DFT results

crystal & symmetry & system & method & theoretical electronic band gap [eV] \\
\hline
cubic AlGeNi & F-43m & +2.4% uniaxial strain along [110] & DFT-HSE06 & 0.00 \\
monoclinic Ba$_2$O$_5$Sc$_2$ & C2/m & - & DD-RSH-CAM & 6.71 \\
orthorhombic C$_2$La$_5$SiSnY & Immm & - & DFT-PBEsol & 0.00 \\
orthorhombic Hf$_4$N & Cmmm & on the lattice of Ti4N & TPSS & 0.00 \\
monoclinic PdPtSe$_4$ & P2$_1$/c & +3% biaxial strain in the (001) plane & M06-2X & 2.98 \\
tetragonal Mn$_8$Pd & I4/mmm & - & HISS & 0.00 \\
hexagonal PSbSc$_2$ & P6$_3$/mmc & - & DFT (LDA) & 0.00 \\
triclinic Br$_5$CsRb$_3$Tl & P1 & - & HSE12s & 4.68 \\
tetragonal Nb$_4$Si$_4$TaTi & P4/m & +0.5% biaxial strain in the (001) plane & DFT-r2SCAN & 0.00 \\
BaMgPH & P63mc & -1% biaxial strain in the (0001) plane & DFT-PBEsol & 1.12 \\
monoclinic Ag$_2$GeHgSe$_3$Te & Cm & at 1 GPa & HSE12 & 0.78 \\
Cu2CrS4 & I-42m & - & DFT (LDA) & 0.23 \\